When CsCl-type IrAl (under uniaxial strain of +1.5% in the [001] direction) is calculated with OFR2, the strain energy is 2.171 meV atom⁻¹ and the uniaxial stress (tension positive) is 2.103 GPa.
When Nb4Al (space group Fmmm, #69) (under uniaxial strain of +0.75% in the [001] direction) is calculated with DFT (r2SCAN), the density of states within about 0.2 eV of the Fermi energy is 0.909 states/eV per atom, the strain energy is 0.367 meV atom⁻¹ and the uniaxial stress (tension positive) is 1.352 GPa.